First-principles data

| formula | space group | theory | remark | electron effective mass m* [m₀] |
|---|---|---|---|---|
| Na2LiTaS4 | P-42m | DFT-LDA | - | 1.55 |
| HfTiSnO6 | P312 | WC | - | 0.79 |
| CsGaH2 | Cmcm | r2SCAN meta-GGA | - | 0.15 |
| AcScWO6 | P312 | DFT (PBEsol) | - | 2.14 |
| Pb4S3Se | Pmmm | r2SCAN meta-GGA | doubtful | 0.18 |
| RbKAg2Te2 | P-3m1 | optB88-vdW | - | 0.08 |
| CaAg2GeS4 | I222 | r2SCAN+D3(BJ) | - | 0.26 |
| CsHHfF6 | P1 | HSE12 | - | 0.60 |
| Mg3BeS4 | R-3m | HSE06 hybrid DFT | - | 0.36 |
| Mg2TiGeO6 | C2/m | SCAN+rVV10 | doubtful | 1.26 |
| SrLaNO | R3m | mBJ | - | 0.77 |
| RbNaPtC2 | P3m1 | DFT-LDA | - | 0.19 |
| CsRb2AuF4 | Imm2 | DFT (PBEsol) | - | 0.76 |
| As4Se5 | P21/m | r2SCAN+D3(BJ) | - | 0.53 |
| ZrHf2S3Se3 | P3m1 | r2SCAN+rVV10 | - | 0.62 |
| LiZrIrPb | F-43m | WC | - | 0.61 |